PtS2 (space group Pnnm), (001) surface, 7.4 Å film
functional: DFT (PBEsol)
surface energy: 0.20 J/m²

(0001) Ge surface (space group P6₃/mmc, #194), 17.4 Å thick
functional: DFT (PBEsol)
remark: doubtful
surface energy: 0.44 J/m²
lab value: Ge (Fd-3m): surface energy 1.06 J/m² ({111} implied)

(010) HfZrTiN₃ surface (space group Imm2, #44), 6.7 Å thick
functional: DFT (PBE)
density of states within about 0.2 eV of the Fermi level: 0.363 states/eV per atom

(100) Cr₂AsSb surface (space group Pmn2₁, #31), 3.6 Å thick
functional: DFT (LDA)
work function: 5.00 eV

Zn₂Mn₃O₈ (space group P6₃mc, #186), aluminum-on-zinc substitution (Al_Zn) (6-fold site), substitution level 1/4
functional: DFT (PBE)
net spin moment of the cell: 17 μB
largest spin moment on one atom: 2.767 μB

CdZnSeTe (space group P3m1)
functional: HSE03
calculated band gap: 0.54 eV

Ti₄GeSi₇ (space group C2, #5), hafnium-on-titanium substitution (Hf_Ti) (next to 10 Si), 25% Hf-doped
functional: DFT (PBE)
density of states within about 0.4 eV of the Fermi level: 0.360 states/eV per atom

CaIn₂ (space group P6₃/mmc, #194), lanthanum-on-calcium substitution (La_Ca), substitution level 1/12
functional: SCAN
density of states within about 0.4 eV of the Fermi level: 0.213 states/eV per atom

Hf₃SSe₂Te₃, neutral tellurium vacancy (V_Te) (site 2 of 3) in a sheet, 27-site supercell
functional: DFT (PBE)
height between the outermost atoms: 3.537 Å
mean outward shift of the defect site's first shell of neighbours: 0.305 Å
largest shift of a host atom: 0.317 Å

CsRbCaZnBr₆ (space group F-43m, #216)
functional: PBE+D3
shear modulus (Hill average): 14.35 GPa
Young's modulus (Hill average): 36.91 GPa
highest zone-centre vibration of the computed cell: 200.9 cm⁻¹

Ti₄CN₃ (space group Cmmm, #65), neutral carbon on the nitrogen site (C_N) (site 1 of 2), 32-site supercell
functional: DFT (PBE)
density of states within about 0.4 eV of the Fermi level: 0.359 states/eV per atom

Ge₃C (space group P3m1, #156), neutral carbon vacancy (V_C), 36-site supercell
functional: DFT (PBE)
density of states within about 0.4 eV of the Fermi level: 0.193 states/eV per atom

InGaSb₂ (space group P3m1, #156)
functional: PET-OMAD-S (machine-learned potential)
bulk modulus: 44 GPa

bcc Fe, substitutional manganese (Mn_Fe), substitution level 1/32
functional: DFT (PBE)
density of states within about 0.4 eV of the Fermi level: 0.936 states/eV per atom
spin polarisation near the Fermi level: 34.69 %
net spin moment of the cell: 67.84 μB
largest spin moment on one atom: 2.397 μB

(111) MgZr₃ surface (space group Pm-3m, #221), 7.7 Å thick
functional: DFT (PBEsol)
mean distance to the nearest neighbour: 3.033 Å
distance between the film's outermost nuclei: 5.304 Å
shortest distance between two atoms: 3.002 Å

InAlO₃ (space group R3c, #161)
functional: RPBE
electron effective mass: 0.29 electron masses

CoAl₄ (space group R-3m, #166)
functional: DFT (PBE)
lattice constant a: 2.809 Å
lattice constant c: 32.53 Å

ZrPtSi (space group Pnma)
functional: DFT (PBEsol)
formation energy: -1.24 eV per atom

MoVS₄ (space group P-6m2, #187), neutral vanadium vacancy (Vac_V), 24-atom supercell, referenced to the pure elements
functional: DFT (LDA)
remark: doubtful: it includes the strain energy of another functional's geometry
formation energy: 5.39 eV

TaNbP₂ (space group Pc, #7)
functional: DFT (PBEsol)
remark: doubtful: it includes the strain energy of another functional's geometry
energy of mixing from NbP and TaP in the I41md structure: -1.551 meV/atom

In₃PAs₂ (space group P3m1, #156), neutral phosphorus on the arsenic site (P_As) (site 1 of 2), 24-site supercell
functional: DFT (PBE)
mean outward shift of the defect site's first shell of neighbours: -0.061 Å
largest shift of a host atom: 0.070 Å

HfZr₂TiN₄ (space group R3m, #160), neutral titanium vacancy (V_Ti), 32-site supercell
functional: DFT (r2SCAN)
density of states within about 0.4 eV of the Fermi level: 0.284 states/eV per atom

Cd₄HgS₅ (space group Cm, #8), neutral mercury self-interstitial (Hgᵢ), 30-site supercell
functional: rSCAN
calculated widest gap near the Fermi level: 0.633 eV
calculated gap between filled and empty levels: 0.633 eV

(100) CaCo₂P₂ surface (space group I4/mmm, #139), 7.6 Å thick
functional: DFT (r2SCAN)
work function: 4.14 eV